Computed values

r²SCAN+rVV10 gives CoPtF6 in P-31c (remark: doubtful) a hole effective mass mh* harmonically averaged over directions of 6.091 m₀.

rVV10 gives C7H5IO2 in P21 a hole effective mass mh* harmonically averaged over directions of 1.729 m₀.